Calculated properties

PBEsol on r2SCAN geometries run on trigonal Nb₂N [#162], Sc diffusion via vacancies, Nb-site species + V_Nb pair, chemical-potential range cut off by elemental precipitation or spontaneous vacancies, stability against other compounds not imposed (remark: the same calculation in r2SCAN missed its lab check; diffusion in real samples may be far faster) finished: activation energy of diffusion with equilibrium vacancies, Nb-rich = 6.44 eV, activation energy of diffusion with equilibrium vacancies, N-rich = 4.83 eV
optB86b-vdW on r2SCAN geometries run on cubic TiRu [#221], Nb diffusion via vacancies, Ru-site species + V_Ru pair, chemical-potential range cut off by elemental precipitation or spontaneous vacancies, stability against other compounds not imposed (remark: the same calculation in r2SCAN missed its lab check; a structure wasn't relaxed in its final electronic state; an upper bound; diffusion in real samples may be far faster) finished: activation energy of diffusion with equilibrium vacancies, Ru-rich = 6.76 eV, activation energy of diffusion with equilibrium vacancies, Ti-rich = 5.23 eV
optB86b-vdW on r2SCAN geometries run on cubic W [#223], Au diffusion via vacancies, on the W sublattice, in a pair with one W vacancy (remark: the same calculation in r2SCAN missed its lab check on differences between solutes) finished: intrinsic diffusion activation energy (equilibrium vacancies) = 6.40 eV, activation energy of diffusion at a fixed vacancy concentration = 2.79 eV
RPBE on r2SCAN geometries run on ZrC [Fm-3m], Cd migration by the vacancy mechanism, on C's site, paired with a vacancy of C, rich limits set by the pure elements or spontaneous vacancies, ignoring other compounds (remark: the same calculation in r2SCAN missed its lab check; diffusion in real samples may be far faster) finished: activation energy of diffusion with equilibrium vacancies, Zr-rich = 3.01 eV, activation energy of diffusion with equilibrium vacancies, C-rich = 3.89 eV